First-principles data

compound, theory, remark, energy of Cu in the substitutional position above its ground-state configuration there [eV], "energy of substitutional Cu paired with an Ru-site vacancy, relative to the lowest-energy Cu state there [eV]"
Cu diffusion along the (10-11)[1-210] symmetric tilt grain boundary in hcp Ru, PBEsol, the same calculation in r2SCAN missed its lab check, 0.00, 2.14